Simulation summary

HISS run on interstitial-type H defect near the interface of an orthorhombic Hf0.5Zr0.5O2(100) layer on non-crystalline Al2O3, depth of 3.6 Å in amorphous Al2O3 from interface 1, 1 O neighbor(s) in charge state +1, 2 Al neighbor(s) in charge state -1 (remark: one site in one model; a metastable level in HSE06; the same calculation in HSE06 missed its lab check) finished: position of the 0/-1 level above the valence-band top of orthorhombic Hf0.5Zr0.5O2 = 3.10 eV